Simulation summary

| Compound | Symmetry | Case | Functional | Remark | Result |
|---|---|---|---|---|---|
| MgGeN2 | I-42d | (110) surface, 10.0 Å film | HSE | - | average nearest-neighbor distance ⟨d<sub>NN</sub>⟩ 1.875 Å; film thickness (nucleus to nucleus) 8.559 Å; minimum interatomic distance 1.730 Å |
| In<sub>5</sub>PtY<sub>3</sub> | P-62m | (10-10) face, 19.2 Å film | HSE | doubtful: it includes the strain energy of another functional's geometry | surface energy per unit area 1.07 J/m² |
| Fe4PdNi5 | Pmmm | - | GGA-PBEsol | - | formation energy from the elements -0.03 eV atom⁻¹ |
| AgCuIn<sub>2</sub>Te<sub>4</sub> | I-42m | - | r²SCAN | - | formation energy from the elements -0.37 eV atom⁻¹ |
| CdSe | Pmmn | Se-site P (PSe) (site 1 of 2), 1 in 12 | HSE | doubtful: it includes the strain energy of another functional's geometry | energy of substitution 2.58 eV |
| CdSe<sub>2</sub>Te<sub>2</sub>Zn<sub>3</sub> | P3m1 | - | HSE | - | calculated minimum direct band gap 0.854 eV |
| Fe2Co2Al7 | C2/m | - | HSE | - | density of states N(E) averaged over approximately E<sub>F</sub> ± 0.4 eV 0.160 states/eV per atom; degree of spin polarisation around E<sub>F</sub> 14.17 %; maximum site-projected spin moment 2.443 μ_B |
| CoGeMnRh | F-43m | - | GGA-PBEsol | - | incompressibility 219 GPa |
| AuBrCa<sub>2</sub>O<sub>2</sub> | R-3m | (11-20) face, 7.5 Å film | r2SCAN+D4 | - | ionization energy 4.37 eV |
| HfN | P6<sub>3</sub>/mmc | (10-10) face, 10.8 Å film | r²SCAN | - | average nearest-neighbor distance ⟨d<sub>NN</sub>⟩ 2.216 Å; film thickness (nucleus to nucleus) 9.513 Å; minimum interatomic distance 2.170 Å |
| zinc-blende GaSb | - | Sb-site Sn (SnSb), 1 in 16 | r²SCAN | - | unit-cell parameter a 6.130 Å; average bond length at the dopant site (4 nearest neighbors) 2.613 Å; volume change per atom -0.080 % |
| AgCr<sub>4</sub>S<sub>8</sub>Zn | I-4m2 | - | PBEsol+DMFT | - | max. long-lived d moment (PM state) 2.981 μ_B; max. d-shell μ<sub>inst</sub> 3.232 μ_B |
| Co<sub>5</sub>Mo | R-3c | neutral Mo vacancy defect (VMo), 36-atom cell, Mo-rich | GGA-PBEsol | - | defect formation energy 2.23 eV |
| Al<sub>3</sub>AsP<sub>2</sub> | P-4m2 | neutral As-on-Al antisite (AsAl) (site 2 of 4), 48-atom cell, from the pure elements | r²SCAN | - | defect formation energy 3.05 eV |
| Hf3CuC | Cmcm | (110) surface, 12.6 Å film | HSE12 | - | calculated bandgap 0.00 eV |
| NO<sub>3</sub>Sc<sub>3</sub> | P2<sub>1</sub>/m | (010) face, 4.7 Å film | HSE12 | - | conduction band minimum below the vacuum level 2.21 eV |
| CdHgSe<sub>2</sub> | P1 | Hg-site Au (AuHg) (site 1 of 2), 1 in 8 | GGA-PBEsol | - | energy of substitution 1.19 eV |
| MgRuIn2 | Cmcm | Os substituting for Ru, 1 in 6 | r2SCAN+rVV10 | - | density of states N(E) averaged over approximately E<sub>F</sub> ± 0.4 eV 0.380 states/eV per atom |
| PtTa<sub>5</sub> | Cmmm | (010) face, 20.2 Å film | r²SCAN | - | workfunction 4.66 eV |
| MgRa<sub>2</sub>Sb<sub>2</sub> | Ibam | Sb-site Ge (GeSb), 1 in 12 | GGA-PBEsol | doubtful: it relaxed to a cell whose proportions differ from the given one's by over 8% | calculated largest E<sub>g</sub> near the Fermi energy 0.398 eV; calculated HOMO-LUMO gap 0.000 eV |
| Pd<sub>3</sub>SiSr<sub>3</sub> | P-1 | neutral Pd vacancy defect (VPd) (next to 2 Pd), 28-atom cell, from the pure elements | r²SCAN | - | defect formation energy 1.39 eV |
| As<sub>3</sub>Ca<sub>2</sub>PPd<sub>4</sub> | P-4m2 | neutral B interstitial (B<sub>i</sub>), 40-atom cell | r2SCAN+SOC | - | density of states N(E) averaged over approximately E<sub>F</sub> ± 0.4 eV 0.361 states/eV per atom |
| Pd4BiAs3 | Imm2 | (100) surface, 9.7 Å film | BEEF-vdW | - | density of states N(E) averaged over approximately E<sub>F</sub> ± 0.2 eV 0.378 states/eV per atom |
| TaCo2Al | Fm-3m | (110) surface, 6.2 Å film | HISS | - | magnetic moment 0.57 μB/atom |
| LaN<sub>2</sub>V | P3<sub>1</sub>21 | (10-10) face, 6.4 Å film | HSE | - | density of states N(E) averaged over approximately E<sub>F</sub> ± 0.2 eV 0.252 states/eV per atom; degree of spin polarisation around E<sub>F</sub> 8.06 %; maximum site-projected spin moment 1.100 μ_B |
| In8TeS2Se5 | P3m1 | neutral Se vacancy (site 5 of 5), 48-atom cell | HSE06+D3(BJ) | - | calculated largest E<sub>g</sub> near the Fermi energy 0.897 eV; calculated HOMO-LUMO gap 0.897 eV |
| Al<sub>5</sub>InP<sub>6</sub> | C222 | neutral Al vacancy defect (VAl) (site 2 of 3), 24-atom cell, from the pure elements | revTPSS | doubtful: it includes the strain energy of another functional's geometry | defect formation energy 3.87 eV |
| AlPt<sub>6</sub>Y<sub>2</sub> | C2/m | (001) face, 18.0 Å film | GGA-PBEsol | - | surface energy per unit area 1.06 J/m² |
| IrKS<sub>2</sub> | R3m | (11-20) face, 12.9 Å film | HISS+SOC | - | conduction band minimum below the vacuum level 2.36 eV |
| Mo<sub>5</sub>Nb<sub>7</sub> | Cmmm | - | r2SCAN+SOC | - | density of states N(E) averaged over approximately E<sub>F</sub> ± 0.4 eV 0.817 states/eV per atom |
| HfRhPdSn | F-43m | neutral Hf vacancy, 32-atom cell, from the pure elements | MACE-MPA-0 (machine-learned potential) | - | defect formation energy 1.54 eV |
| PoSr | Fm-3m | (001) face, 10.1 Å film | HISS+SOC | - | ionization energy 4.17 eV |